rMS-RPBEl run on VW2GeSi5 (I4mm), (110) surface, 6.8 Å film finished: electron work function = 4.14 eV